First-principles data

hexagonal close-packed elemental silver, biaxial ε∥ = +1.5%, (0001) plane by PBEsol => softest optical mode frequency at q = 0 (negative if unstable) 76.39 cm^-1
Au3Ag3In2 (space group P-6m2, #187) by PET-OMat-S (machine-learned potential) => softest optical mode frequency at q = 0 (negative if unstable) 35.41 cm^-1
B1 cadmium(II) sulfide, biaxial ε∥ = +1.5%, (001) plane by r2SCAN => softest optical mode frequency at q = 0 (negative if unstable) 106.5 cm^-1
Ga2ScAlN4 (space group R3m) by PET-OMat-S (machine-learned potential) => softest optical mode frequency at q = 0 (negative if unstable) 111.2 cm^-1
LiPdGa2 (space group Fm-3m), at 10 GPa by r2SCAN => softest optical mode frequency at q = 0 (negative if unstable) 174.9 cm^-1
In2PAs (space group P-4m2) by LDA => softest optical mode frequency at q = 0 (negative if unstable) 57.01 cm^-1
InSe, sheet by MACE-MPA-0 (machine-learned potential) => softest optical mode frequency at q = 0 (negative if unstable) 39.64 cm^-1
Li2TlBiCl6 (space group Fm-3m, #225) by PET-OMAD-S (machine-learned potential) => softest optical mode frequency at q = 0 (negative if unstable) -146.5 cm^-1